{"formula": "AgLiGeO3", "sg": "P212121, orthorhombic", "xc": "HSE06", "remark": "doubtful: the cell and its end members may not have kept one structure", "E_mix (ref. Ag2GeO3 and Li2GeO3, both P212121) [meV per atom]": -13.78}
{"formula": "AgLi3Ge2O6", "sg": "P21, monoclinic", "xc": "SevenNet-0 (machine-learned potential)", "remark": "doubtful: the cell and its end members may not have kept one structure", "E_mix (ref. Ag2GeO3 and Li2GeO3, both P212121) [meV per atom]": 5.580}